Simulation summary

the gas-phase dissociative electron attachment e⁻ + SiF3(OCH2CF3) → SiF3 + OCH2CF3⁻ was studied in r2SCAN-D4//ωB97X-D3(BJ) (remark: not checked against measurements), where its thermochemical threshold E_th(0 K) equals 2.69 eV. Within CCSD(T)//ωB97X-D3(BJ), the gas-phase ion-pair formation e⁻ + GaCl(OiPr) → GaCl⁻ + OiPr⁺ (rearranged) + e⁻ (remark: not checked against measurements) is found to have a thermochemical threshold E_th(0 K) of 7.09 eV.